gas-phase dissociation TMCTS → C4H15O4Si4 (SMILES C[Si]1O[SiH](C)O[SiH](C)O[SiH](C)O1) + H, parent molecule: 2,4,6,8-tetramethylcyclotetrasiloxane; PBE0-D3(BJ)//ωB97X-D3(BJ) (remark: not checked against measurements); 0 K bond dissociation energy 3.84 eV
baddeleyite-type hafnium dioxide, Ru interstitial defect, charge +1, spin 1/2, about Ci symmetry, nucleus: Hf with 7 O at 2.03 to 2.28 Å, 4.72 Å from the atom with the most spin, mean of 2 alike; DD-PBE0 on HSE06 geometries (remark: hardly checked against measurements for such a metal; the isotropic part lacks core polarization); isotropic hyperfine coupling constant of ¹⁷⁷Hf 9.99 MHz; b(¹⁷⁷Hf) in A∥ = a + 2b 0.89 MHz
β-Ga2O3 (space group C2/m), Ge on Ga's site, tetrahedral Ga site, charge +1, no free-carrier scattering, 1e20 defects/cm³; PBEsol (partly with r2SCAN force constants) + T-matrix and Boltzmann transport (remark: the same calculation in r2SCAN missed its lab check on dopants that give free carriers); average phonon-defect relaxation rate 1/τ at 1.5 THz, mass mismatch only 0.00088 ns⁻¹; average phonon-defect relaxation rate 1/τ at 2 THz, mass mismatch only 0.0038 ns⁻¹; average phonon-defect relaxation rate 1/τ at 3 THz, mass mismatch only 0.032 ns⁻¹; average phonon-defect relaxation rate 1/τ at 4 THz, mass mismatch only 0.16 ns⁻¹; average phonon-defect relaxation rate 1/τ at 6 THz, mass mismatch only 0.15 ns⁻¹
gaseous SnH3(NH2), name: amidotrihydridotin; ωB97M-V//ωB97X-D3(BJ) (remark: the ion is at best metastable); Sn 5p character of the excess-electron orbital in the relaxed anion 43 %; N 2p character of the excess-electron orbital in the relaxed anion 20 %; Sn 5s character of the excess-electron orbital in the relaxed anion 15 %; H 1s character of the excess-electron orbital in the relaxed anion 14 %; fraction of the excess-electron orbital not spanned by the occupied free-atom shells at the anion equilibrium geometry 6 %; r_rms of the extra electron's orbital in the relaxed anion 2.4 Å
B-alloyed AlN in the layered hexagonal phase (layers held flat, 8.33% B on cation sites, ordered in full columns along c), σ = 0, Al44B4N48 supercell; DFT (PBEsol) (remark: not checked against measurements); a-axis lattice constant 3.230 Å; unit-cell edge c 4.197 Å
polar orthorhombic (Pca21) ZrO2 with Gd on 3.12% of the cation sites, Sc on 3.12% of the cation sites and compensating vacancies on 1.56% of the O sites, stress-free, one quasi-random Zr30GdScO63 cell, uniform polarization reversal through the tetragonal structure; DFT (PBEsol) (remark: not checked against measurements); ferroelectric switching barrier 31.3 meV per formula unit; energy of the polarization-reversed state with respect to the starting state, for a fixed dopant arrangement 8.6 meV per formula unit; c-axis spontaneous polarization, half the polarization change on switching 49.8 μC/cm²
Zn_i in amorphous MgAl2O4, net charge +1, mean of per-cell minimum-energy sites; DFT (r2SCAN) (remark: a learned potential made the glass); net atomic charge of Zn from Bader analysis 0.73 e; total magnetic moment 1 μB
the reaction Ir(Cp)* + O* → Ir* + cyclo[CH(O)CHCHCHCH]* on Ir(111); harmonic transition-state theory on rev-vdW-DF2 (remark: this method missed its lab check on barriers; the saddle is only one stage's, and another may be higher; a much lower path may exist; DFT didn't follow the whole path); log₁₀(k1/s⁻¹), forward step, per site with θ = 1 for each adsorbed reactant, T = 200 °C -14.4; log₁₀(k1/s⁻¹), forward step, per site with θ = 1 for each adsorbed reactant, T = 300 °C -10.0; log₁₀(k1/s⁻¹), forward step, per site with θ = 1 for each adsorbed reactant, T = 400 °C -6.9; 300 °C reverse rate constant per site at unit coverages, log10(k/s⁻¹) 0.9
fcc Rh(001) / 4 atomic planes of rock-salt TiN(001) / fcc Rh(001) junction, layers given from bottom to top, coincidence supercell of 5:4:5 surface cells, strain ≤ 0.3%, close-packed directions rotated by 27° then 27° from one crystal to the next; LAK + Landauer transport (remark: the same calculation in r2SCAN missed its lab check on sharp joins of pure metals; an idealized interface); area-normalized resistance 2.71 fΩ m²; mean electron reflection probability 86.6 %; G/A (Landauer) 0.3201 ×10¹⁵ S/m²
t-HfO2 (space group P42/nmc) co-doped with 3.12% Al and 3.12% Gd on cation sites plus 1.56% compensating V_O per O site, cell and ions relaxed to zero stress, single Hf30AlGdO63 SQS cell; DFT (PBEsol) (remark: the same calculation in r2SCAN+rVV10 missed its lab check; the tetragonal cell is distorted, and is tetragonal only on average); energy difference from the polar Pca2_1 phase, E − E(Pca2_1) 18.9 meV per formula unit
GaAs (F-43m) at 6.25% Ge occupancy of the Ga site (1.4×10²¹ Ge atoms per cm³), periodically repeated neutral dopants, lattice constants fixed at the undoped r2SCAN values, no SOC; HSE06 on r2SCAN geometries (remark: not checked against measurements); number of free electrons per dopant atom 1; calculated undoped host band gap 1.300 eV
SiClF2 on Ni-terminated δ-Ni2Si(100), axes b < a < c; RPBE//rev-vdW-DF2 (remark: the same calculation in rev-vdW-DF2 missed its lab check); formation energy ΔEf with respect to gaseous HF, SiH4, HCl and H2 -3.73 eV
two-atom system of uncharged F and Nb in free space, lowest electronic state found, relative to the separated-atom limit; scalar-relativistic CCSD(T) (remark: not checked against measurements); two-body interaction energy at 1.3 Å separation 4.958 eV; two-body interaction energy at 1.4 Å separation -0.001 eV; two-body interaction energy at 1.5 Å separation -2.964 eV
a-In–Ga–Zn–O with cation ratio In:Ga:Zn = 1:1:4, O atom (bonded to 1 Ga and 3 Zn; 3.53 Å from the defect) at interstitial H (charge -1; as a hydroxyl; nearest metals Zn at 2.3 Å, In at 2.6 Å, Ga at 2.7 Å, In at 2.8 Å and Ga at 2.8 Å); DFT (r2SCAN) (remark: not checked against measurements; a learned potential made the glass; it may ionize in a larger cell; metals trap two of the electrons, and in HSE06 such forms are almost never as stable as charge +1; without the cell's charged background, about 0.2 eV higher per unit of positive charge; with the core hole its sign may differ); initial-state O 1s core-level shift (CLS) from the mean O binding energy in the defect-free film -0.36 eV; initial-state contribution to the O 1s binding energy shift, referenced to the same atom with no defect present -0.13 eV
gas-phase dissociative ionization e⁻ + Al(C5Me5)Me2 → AlMe2 + C5Me5⁺ + 2 e⁻; PBE0-D3(BJ)//ωB97X-D3(BJ) (remark: not checked against measurements); 0 K thermochemical threshold energy 9.84 eV
C in place of one Ru atom 2.1 Å below the Ru(0001) surface, C relaxes off the site; r2SCAN+rVV10 on rescaled rev-vdW-DF2 geometries (remark: the same calculation in rev-vdW-DF2 missed its lab check on pure metals); C-on-Ru formation energy E_form (chemical potentials: gas-phase CH4 − 2 H2 for C, elemental solid for Ru) 4.30 eV; E_seg (vs. equivalent site 4.2 Å deep, negative when this site is preferred) -0.46 eV
a-In–Ga–Zn–O with cation ratio In:Ga:Zn = 3:1:1, O atom (bonded to 2 In and 1 Ga; 3.27 Å from the defect) at interstitial H (charge -1; as a hydroxyl; nearest metals Ga at 2.5 Å, In at 2.7 Å, In at 3.0 Å, In at 3.0 Å and In at 3.3 Å); LAK on r2SCAN geometries (remark: such values missed their lab check; a learned potential made the glass; it may ionize in a larger cell; metals trap two of the electrons, and in HSE06 such forms are almost never as stable as charge +1; includes a lasting rearrangement of the glass); ¹⁷O QCC (C_Q) -3.12 MHz
a-In–Ga–Zn–O with cation ratio In:Ga:Zn = 1:3:2, O atom (neighbours Ga at 1.83 Å (which has 4 O), Ga at 1.87 Å (4 O), In at 2.30 Å (6 O)), defect-free, melt-quenched sample 3, broadened by 1 eV, energy scale aligned to the experimental peak of ZnO; LAK with a full core hole on r2SCAN geometries (remark: not checked against measurements; a learned potential made the glass); σ_peak (O K-edge absorption, 1st of 3 peaks) 1.09 Mb; O K-edge XANES peak height (absolute cross section, 2nd of 3 peaks) 1.07 Mb; photoabsorption cross-section σ at the 3rd of 3 O K-edge peaks 0.62 Mb
the CsCl-type RuSi(110) / 6.7 F atoms per nm² / CsCl-type RuSi(110) junction, listed from the bottom up, close-packed rows parallel; DFT (PBEsol) (remark: the same calculation in r2SCAN missed its lab check; an idealized interface; the parted faces rebuild; a lower structure may exist); interface-stack work of separation, weakest plane 2.10 J m-2
gas-phase dissociative electron attachment e⁻ + Hacac → CH3C(OH)CHCO⁻ (rearranged) + CH3, parent molecule: acetylacetone (enol); CCSD(T)//ωB97X-D3(BJ) (remark: not checked against measurements); 0 K thermochemical threshold energy 0.97 eV
(Mg, Ti)-codoped w-AlN with Mg on 8.33% and Ti on 8.33% of cation sites, (0001)-oriented film at -1% biaxial strain, single Al40Mg4Ti4N48 special quasirandom structure, monodomain; r2SCAN+rVV10; clamped-ion piezoelectric stress constant e33 -0.53 C m⁻²; relaxed-ion minus clamped-ion piezoelectric constant e33 2.13 C m⁻²; clamped-ion elastic stiffness C33 454 GPa
cation-substituted wurtzite AlN with 12.5 Mg and 12.5 Zr atoms per 100 cation sites and the dopants filling neighboring c-plane layers one at a time, variable-cell relaxation to zero stress, Al36Mg6Zr6N48 supercell, single-domain state; r2SCAN+rVV10 (remark: not checked against measurements); elastic constant C11 333 GPa; elastic constant C12 122 GPa; elastic constant C13 112 GPa; elastic constant C33 317 GPa; elastic constant C44 73 GPa
Cl substituting for Si at the coincidence interface of C54 TiSi2(001) with Ti-terminated TiN(111), 1.38 nm² per solute atom, 7:19 coincidence of surface unit cells, 4.2° in-plane rotation, strain in TiN of -3.1% and -3.6%, a-axis shortest and c-axis longest; DFT (r2SCAN) (remark: not checked against measurements; an idealized interface, with no sites tried inside the TiN; may not be fully relaxed; the host has moments that may be an artifact; the interface was relaxed in a higher electronic state; the fracture surfaces are metastable; the conductor would break within itself first); ΔEFS of a substitutional solute, bulk TiSi2 site to TiSi2 fracture surface (negative if bound) -3.23 eV
gallium(III) arsenide, substitutional Si on the As site adjacent to a vacancy on the As sublattice, charge +2, atom: Si with 4 Ga at 2.33 to 2.42 Å, part of the defect; PBEsol ΔSCF on r2SCAN geometries (remark: such values missed their lab check; one k-point can split like atoms by about 0.3 eV; the frozen core may make Si's shifts 10 to 20% too large; less sure, as charge may have moved towards the hole); Si 2p BE shift referenced to the silicon-on-gallium defect with charge +1 -1.91 eV